First-principles data

[PBE0-D3(BJ)//ωB97X-D3(BJ)] dissociative electron attachment to gas-phase SnCl3(O2CH) producing SnCl3⁻ and O2CH (remark: not checked against measurements): reaction threshold energy from thermochemistry at 0 K = -0.61 eV